Simulation summary

HSE06@PBE run on GaBP₂ (space group R3m, #160), (0001)-plane biaxial strain: -0.8% finished: computed band gap = 1.08 eV
HSE06 hybrid DFT run on Fe₂AsCl, 2D slab finished: computed band gap = 0.00 eV
HSE06 hybrid DFT run on HfSnO₄ (space group Cmmm, #65) finished: computed smallest direct gap = 4.101 eV
r2SCAN meta-GGA run on NbTi3Si2Ge2 (space group Pmmm) finished: longest distance from Ti to its first shell of neighbours = 2.979 Å
DFT (PBEsol) run on SrAg4PSb (space group R3m) finished: lattice constant a = 4.549 Å, lattice constant c = 24.39 Å, density = 7.658 g/cm³, mean distance to the nearest neighbour = 2.735 Å
SevenNet-0 (machine-learned potential) run on TaIrCoAl (space group P4mm) finished: elastic constant C44 = 56.03 GPa, Poisson's ratio (Hill average) = 0.431, longitudinal speed of sound in a polycrystal = 5.018 km/s, transverse speed of sound in a polycrystal = 1.750 km/s, elastic Debye temperature = 247.3 K
DFT (PBEsol) run on Al₇ScN₈ (space group Cm, #8) finished: volume = 10.9 Å³/atom
MACE-MPA-0 (machine-learned potential) run on TaGe₂ (space group Pnma, #62) finished: formation energy = -0.17 eV/atom
DFT-LDA run on Ga4SeS3 (space group P3m1), -1.6% biaxial strain in the (0001) plane finished: volume = 21.0 Å³/atom
DFT (PBEsol) run on HfTiO4 (space group Cm) finished: volume = 13.1 Å³/atom
DFT (PBEsol) run on Mo₃W (space group Cmmm, #65), uniaxially strained by -1.5% along [010] finished: longest distance from W to its first shell of neighbours = 2.739 Å, mean transverse strain = 0.493 %
DFT (PBEsol) run on RuFeCr₂N (space group P4/mmm, #123), 3 GPa finished: computed band gap = 0.00 eV
DFT (PBEsol) run on GaIn2BN4 (space group P3m1) finished: computed band gap = 0.39 eV
DFT (PBE) run on CuPt-ordered InGaP2 (space group R3m), +1% biaxial strain in the (0001) plane finished: lattice constant a = 4.094 Å, lattice constant c = 19.83 Å, density = 4.266 g/cm³, mean distance to the nearest neighbour = 2.442 Å, shortest distance from Ga to its first shell of neighbours = 2.379 Å, longest distance from Ga to its first shell of neighbours = 2.473 Å
PBE+D3(BJ) run on ReMo₃S₈ (space group P6̄m2, #187), 2 GPa finished: change in volume = -3.327 %
DFT (PBEsol) run on Al₂InSc₂N₅ (space group C2/c, #15) (remark: doubtful) finished: hole mass (harmonic mean over directions) = 0.526 m_e